Calculated properties

V7S8 [C2/m]
functional: r2SCAN meta-GGA
compression modulus: 93 GPa

MgSc5Nb6O24 [P1]
functional: r2SCAN meta-GGA
formation energy per atom: -3.23 eV atom⁻¹

Mg4TeSe3 [R-3m]
functional: r2SCAN meta-GGA
magnetic moment: 0.00 μ_B/atom

LiTa4Os5 [C2/m], (001) surface
functional: r2SCAN meta-GGA
WF: 4.37 eV

RbBa16V7I48 [P-1]
functional: r²SCAN+U+rVV10
compression modulus: 20 GPa

Ba4Bi2O [I4mm]
functional: r2SCAN meta-GGA
atomic volume: 37.9 Å³/atom

Li2MnTe2 [P-3m1]
functional: HSE06 hybrid DFT
theoretical minimum direct band gap: 2.82 eV

Ca2In2O5 [Pnma], (001) facet
functional: r2SCAN meta-GGA
ionization potential (IP): 5.60 eV